- Cu2FI (space group Pmc21): MS2 computed smallest direct gap 1.316 eV
- tetragonal lead(II) titanate: LDA computed smallest direct gap 1.764 eV